Computed values

| compound | symmetry | case | functional | remark | DOS near E_F (about ±0.2 eV) [states/eV per atom] | E(ε) − E(0) [meV/atom] | stress along the uniaxial loading direction (positive for tension) [GPa] |
|---|---|---|---|---|---|---|---|
| In7Te | Fm-3m | +1.5% uniaxial strain along [110], other dimensions held | r2SCAN | doubtful: the k-mesh, or the interpolation on it, may be too coarse | 0.353 | 0.986 | 0.783 |